Computed values

HSE06-D3(BJ) on r2SCAN+rVV10 geometries predicts that a parallel bilayer of GaSe-type AlS sliding from AbbA BccB to AbbA CaaC stacking (sites lettered from the bottom, anions in capitals) (remark: not checked against measurements) has a change in the electrostatic potential jump, upper minus lower vacuum of -22.9 mV and a switchable vertical polarization in 2D (half the absolute difference in areal dipole density between the two states) of 0.101 pC/m.